DFT results

| Crystal | Symmetry | Theory | Result |
|---|---|---|---|
| Y2SeS | R3m | r2SCAN | ⟨q_Bader⟩(Y) 1.66 e; ⟨q_Bader⟩(Se) -1.48 e; ⟨q_Bader⟩(S) -1.84 e |
| V2H | C2/m | r2SCAN | plasma frequency 5.67 eV; Fermi-surface rms average of v_F 4.04 ×10⁵ m/s; ρ·λ 6.99 ×10⁻¹⁶ Ω m²; ħω_p,min 4.92 eV; max. plasma freq. 6.37 eV; ρ_0λ along the best axis 5.44 ×10⁻¹⁶ Ω m² |
| Li5URh6 | Cmmm | r2SCAN | imaginary dielectric function ε_2 (interband only) at 0.5 eV 71; imaginary dielectric function ε_2 (interband only) at 0.75 eV 51; imaginary dielectric function ε_2 (interband only) at 1 eV 36; imaginary dielectric function ε_2 (interband only) at 1.25 eV 31; imaginary dielectric function ε_2 (interband only) at 1.5 eV 26; imaginary dielectric function ε_2 (interband only) at 2 eV 24 |
| IBrCl | P1 | r2SCAN+rVV10 shifted to the HSE06 gap | calculated blueshift of the absorption onset from the bandgap 0.01 eV; photon energy hν at the 10 per micron onset of direct absorption 2.44 eV; α_dir(589 nm) 0.00 per μm; ideal solar conversion efficiency of a 0.5 micron thick PV cell without phonon-assisted absorption 14.3 % |
| C13H11CdCl2NO5 | P21 | r2SCAN+rVV10 | E above hull 168 meV per atom; energy of cohesion 5.00 eV atom⁻¹; mass density 2.11 g/cm³ |
| Ag6ReBr12 | R-3 | r2SCAN | ⟨μ_spin(Re)⟩ including induced moments 1.12 μ_B |
| SiSeS | Ima2 | r2SCAN+rVV10 | ratio of bulk to shear moduli (K/G) 2.11; v_l 2.96 km s⁻¹; speed of sound (transverse waves) 1.59 km s⁻¹; Debye velocity 1.78 km s⁻¹; Θ_D 178 K; glass limit of κ_lat 0.39 W/mK |
| La3Rh2 | R-3 | r2SCAN | closest La–Rh contact distance 2.90 Å |
| BaPtP | P-6m2 | r2SCAN | reflectance (λ = 450 nm) 35 %; reflectance (λ = 550 nm) 58 %; reflectance (λ = 633 nm) 57 %; reflectance (λ = 650 nm) 57 % |
| AgCoPdO4 | Imma | HSE06 | calculated E_gap 1.4 eV |
| CaIn2Bi3 | C2/c | r2SCAN+rVV10 | Ca-site V_zz -1.04 ×10²¹ V/m²; electric field gradient asymmetry η at the calcium nucleus 0.78; Ca quadrupolar coupling constant C_Q (absolute value) 1.02 MHz; Ca NQR frequency ν_NQR (highest line) 0.205 MHz; In-site V_zz 2.89 ×10²¹ V/m²; electric field gradient asymmetry η at the indium nucleus 0.64 |
| C6H11N3O3 | P21 | r2SCAN+rVV10 | closest H–N contact distance 1.02 Å; closest C–H contact distance 1.09 Å; closest C–O contact distance 1.23 Å; closest C–N contact distance 1.33 Å |
| Na3CeMn2Se6 | C2/m | r2SCAN | ⟨q_Bader⟩(Na) 0.85 e; ⟨q_Bader⟩(Ce) 1.86 e; ⟨q_Bader⟩(Mn) 1.21 e; ⟨q_Bader⟩(Se) -1.14 e |
| La3Zn2As6 | C2/m | HSE06 | calculated E_gap 0.0 eV |
| Gd2O2(CN2) | P-3m1 | HSE06 | calculated minimum direct band gap 5.11 eV |
| La6NTe5 | C2/m | r2SCAN+rVV10 | ρλ along the worst axis 27.4 ×10⁻¹⁶ Ω m² |
| NaTlInCl3 | P21/m | r2SCAN+rVV10 | electron band mass 0.29 m₀ |
| La4SnBi2 | I-42d | r2SCAN+rVV10 | average volume per atom 34 Å3/atom |
| KTl(BH4)2 | R-3m | r2SCAN | electron eff. mass (ab plane) 1.0 m₀; effective mass of electrons along the crystallographic c axis 0.68 m₀ |
| V2IrC | P63/mmc | r2SCAN | reflectance (λ = 450 nm) 62 %; reflectance (λ = 550 nm) 68 %; reflectance (λ = 633 nm) 69 %; reflectance (λ = 650 nm) 68 % |
| LaMg5Ag2 | Immm | r2SCAN | 11 component of the elastic stiffness tensor in Voigt notation 52.5 GPa; 12 component of the elastic stiffness tensor in Voigt notation 41.9 GPa; 13 component of the elastic stiffness tensor in Voigt notation 47.5 GPa; 22 component of the elastic stiffness tensor in Voigt notation 77.5 GPa; 23 component of the elastic stiffness tensor in Voigt notation 31.3 GPa; 33 component of the elastic stiffness tensor in Voigt notation 75.6 GPa |
| TaNbFe | I4mm | r2SCAN | width of the energy range where the principal components of Re ε differ in sign 0.00 eV; average imaginary part of the interband relative permittivity (800–2500 nm) 44 |
| Co3In2S2 | R-3m | r2SCAN | imaginary dielectric function ε_2 (interband only) at 0.5 eV 21; imaginary dielectric function ε_2 (interband only) at 0.75 eV 20; imaginary dielectric function ε_2 (interband only) at 1 eV 22; imaginary dielectric function ε_2 (interband only) at 1.25 eV 23; imaginary dielectric function ε_2 (interband only) at 1.5 eV 22; imaginary dielectric function ε_2 (interband only) at 2 eV 17 |
| Sc2InSe4 | Cmcm | r2SCAN | imaginary dielectric function ε_2 (interband only) at 0.5 eV 0.50; imaginary dielectric function ε_2 (interband only) at 0.75 eV 0.19; imaginary dielectric function ε_2 (interband only) at 1 eV 0.95; imaginary dielectric function ε_2 (interband only) at 1.25 eV 6.1; imaginary dielectric function ε_2 (interband only) at 1.5 eV 8.0; imaginary dielectric function ε_2 (interband only) at 2 eV 5.2 |